We ran HSE06 on V_O with 2 added F near the a-SiO2/a-InGaZnO4 interface (distance from interface 1 into the amorphous InGaZnO4: 0.8 Å) (remark: one site in one model; a lower structure may be missing; includes a wider rearrangement of the stack; not checked against measurements) and found that its −ΔE for the capture of 2 free F atoms, with q = +2 before and after capture is 6.37 eV and its total detachment energy of 2 F to free atoms, Fermi level at the valence band edge of amorphous InGaZnO4 is 6.37 eV.